First-principles data

DFT (PBEsol) predicts that In diffusion in bulk hcp Ru (remark: the same calculation in r2SCAN missed its lab check) has an energy of the substitutional In above the most stable state of In there of 0.00 eV and an energy of the pair of substitutional In and a vacancy on Ru sites above the most stable state of In there of 2.49 eV.